PET-OMat-S+D3(BJ) (machine-learned potential) run on CsSrI3 (space group P1, no. 1) (remark: doubtful) finished: formation enthalpy = -1.92 eV per atom
DFT-PBEsol run on ilmenite-type MgGeO3 finished: formation enthalpy = -2.23 eV per atom [experimental value: MgGeO3 (phase not stated): formation enthalpy = -1208.3 kJ/mol (298 K)]
MACE-MPA-0 (machine-learned potential) run on CaLaAlO4 (space group I4mm, no. 107) finished: formation enthalpy = -3.35 eV per atom
DFT-PBEsol run on K4Na4O2I3Cl (space group Amm2, no. 38) (remark: doubtful: it relaxed to a cell whose proportions differ from the given one's by over 8%) finished: formation enthalpy = -1.38 eV per atom
revPBE run on BaCaGa4P4 (space group P-3m1) (remark: doubtful: it includes the strain energy of another functional's geometry) finished: formation enthalpy = -0.67 eV per atom
PET-OMAD-S (machine-learned potential) run on MoAs2 (space group C2/m) finished: formation enthalpy = -0.32 eV per atom
DFT-PBEsol run on K2Li8TaNbO10 (space group P1, no. 1) finished: formation enthalpy = -2.33 eV per atom
PET-MAD-S 1.6 (machine-learned potential) run on GeBi2Te4 (space group R-3m, no. 166), atomically thin sheet, 1 monolayer (remark: doubtful: it includes the strain energy of another functional's geometry) finished: formation enthalpy = -0.20 eV per atom
SevenNet-l3i5 (machine-learned potential) run on NbO2 (space group P63/mmc, no. 194), atomically thin sheet, 1 monolayer (remark: doubtful: it includes the strain energy of another functional's geometry) finished: formation enthalpy = -2.16 eV per atom
DFT (LDA) run on InGaSe2 (space group R3m, no. 160) finished: formation enthalpy = -0.50 eV per atom
DFT-PBE run on K4AgAuAs2 (space group C2/m, no. 12) finished: formation enthalpy = -0.47 eV per atom
PET-OMAD-S+D3(BJ) (machine-learned potential) run on GaAlN2 (space group Pmn21, no. 31) finished: formation enthalpy = -1.12 eV per atom
DFT-PBEsol run on LiSc (space group C2/m, no. 12) finished: formation enthalpy = 0.22 eV per atom
DFT (LDA) run on WMo3 (space group Cmmm, no. 65) (remark: doubtful: it includes the strain energy of another functional's geometry) finished: formation enthalpy = 0.01 eV per atom
DFT-r2SCAN run on Cs2AgSbCl6 double perovskite (space group Fm-3m, no. 225) finished: formation enthalpy = -1.53 eV per atom
LAK run on Ge2N2O (space group Cmc21, no. 36) (remark: doubtful: it includes the strain energy of another functional's geometry) finished: formation enthalpy = -0.67 eV per atom
PBE+D3(BJ) run on CaH2O2 (space group P-3m1) finished: formation enthalpy = -1.95 eV per atom [experimental value: formation enthalpy = -235.8 kcal/mol (portlandite, 298 K)]
MACE-MPA-0 (machine-learned potential) run on PbRuO4 (space group P-421m, no. 113) finished: formation enthalpy = -1.08 eV per atom
DFT-PBE run on Ti2NbN3 (space group Immm, no. 71) finished: formation enthalpy = -1.50 eV per atom
DFT-PBE run on MgLu (space group P-6m2, no. 187) (remark: doubtful: it includes the strain energy of another functional's geometry) finished: formation enthalpy = 0.10 eV per atom
MACE-MPA-0 (machine-learned potential) run on Ta3Nb2C5 (space group Cm, no. 8) finished: formation enthalpy = -0.24 eV per atom
DFT-PBE run on Li4SSe (space group R-3m) finished: formation enthalpy = -1.30 eV per atom
MACE-MPA-0+D3(BJ) (machine-learned potential) run on BiSbTe3 (space group P2/m) finished: formation enthalpy = -0.20 eV per atom
SevenNet-0+D3(BJ) (machine-learned potential) run on SnSiO4 (space group P21, no. 4) (remark: doubtful: it relaxed to a cell whose proportions differ from the given one's by over 8%) finished: formation enthalpy = -2.13 eV per atom
PET-OMat-S (machine-learned potential) run on NiAu (space group P4/mmm, no. 123) finished: formation enthalpy = 0.08 eV per atom
DFT-r2SCAN run on ZrSnSe2Te2 (space group Pm, no. 6), atomically thin sheet, 1 monolayer (remark: doubtful: it includes the strain energy of another functional's geometry) finished: formation enthalpy = -0.74 eV per atom
MACE-MPA-0 (machine-learned potential) run on Cr3Te (space group Fm-3m, no. 225) finished: formation enthalpy = 0.42 eV per atom
DFT (LDA) run on MnCoB4 (space group Pmm2, no. 25) (remark: doubtful: it includes the strain energy of another functional's geometry) finished: formation enthalpy = -0.31 eV per atom
DFT-PBE run on Ni4AgZn5 (space group P4/mmm) finished: formation enthalpy = -0.21 eV per atom
DFT-PBEsol run on W4GaS8 (space group F-43m) (remark: doubtful: it includes the strain energy of another functional's geometry) finished: formation enthalpy = -0.81 eV per atom
DFT-PBEsol run on SrCd3F8 (space group Pm-3m, no. 221) finished: formation enthalpy = -2.60 eV per atom
optB86b-vdW run on TiSnSSe3 (space group Cm, no. 8) finished: formation enthalpy = -0.76 eV per atom